Calculated properties

* CoB (cobalt monoboride) (space group Pnma, #62), (210)-oriented surface, outermost layer B, subsurface Co: r²SCAN surface relaxation Δz of the outer B atoms (relative to the slab center, outward positive) -0.09 Å
* C9H6DyN3O7 (space group P-1): r2SCAN+rVV10 shortest Dy–O bond length 2.30 Å
* ordered Ba0.5Sr0.5TiO3(100) (space group I4mm, #107), outermost layer half a layer of O, subsurface BaSrTi2O2: r²SCAN isotropic surface stress f (tensile positive) 0.2 N/m
* CuB2S4O16 (space group P-1), (-111) surface, ending in half a plane of O over 2 O, B, O, half a plane of O and O, from the bulk band edges: HSE CBM depth below vacuum 5.83 eV
* monoclinic HfO2 (space group P21/c), Lu on Hf's site next to Sc on Hf's site: r²SCAN pair binding energy for (Lu_Hf-Sc_Hf)[2-] formed from Lu_Hf[-] + Sc_Hf[-] (energy released on pairing) -0.17 eV
* Ca3MgO4 (space group Cmmm, #65), O-site vacancy (V_O), site 4h at 0.26 0 0.5: r2SCAN with HSE06 band edges (remark: further charges may be stable) emission linewidth at 300 K for electron capture by the +2 charge state 0.60 eV
* ordered Mg0.4Cd0.2Zn0.4Te (space group I-4m2, #119): r2SCAN+rVV10 enthalpy of formation -0.71 eV per atom
* Mg4(CN2)N2(210) (space group Pnma, #62), outermost layer Mg, subsurface 2 N, from the bulk band edges: HSE ionization potential (IP) 4.66 eV
* Sr3Pd2Ag2Ge4 (space group Immm), (010) surface, ending in Sr3Pd2Ag2Ge4 over Sr3Pd2Ag2Ge4: r²SCAN isotropic surface stress f (tensile positive) 0.6 N/m
* BaAl(BO3)F2 (barium aluminum borate difluoride) (space group P-62c, #190), (10-10)-oriented surface, outermost layer half a layer of Ba, subsurface O, from the bulk band edges: HSE ionization potential (IP) 7.11 eV
* MnCo3Ga2(110) (space group Cmmm, #65), outermost layer Mn, subsurface Co: r²SCAN work function Φ 3.81 eV
* ordered In0.5Al0.5N (space group Pna2_1, #33), neutral In-site vacancy (V_In), In-rich: r²SCAN defect formation enthalpy ΔHf 6.20 eV
* Cs (caesium) (space group Im-3m, #229), (100)-oriented surface, outermost layer half a layer of Cs, subsurface Cs: r²SCAN isotropic surface stress f (tensile positive) 0.1 N/m
* AgAl3As2Te2 (space group P-4m2, #115), As-on-Al antisite defect (As_Al), site 2f at 0.5 0.5 0.28: r2SCAN+rVV10 with HSE06 band edges (remark: further charges may be stable) (0/2-) defect level above the top of the valence band 1.19 eV, (0/2-) defect level below the bottom of the conduction band 0.34 eV
* Zn3Mo2O9 (space group P2_1/m, #11), interstitial O (O_i): r2SCAN with HSE06 band edges (0/-) defect level above the top of the valence band 2.08 eV, (0/-) defect level below the bottom of the conduction band 2.42 eV, (-/2-) defect level above the top of the valence band 2.25 eV, (-/2-) defect level below the bottom of the conduction band 2.24 eV
* MgVAlO4 (space group I4_1/amd, #141), random-alloy phase: r2SCAN+U mean nearest-neighbor V–O bond distance 2.02 Å, mean nearest-neighbor Al–O bond distance 1.92 Å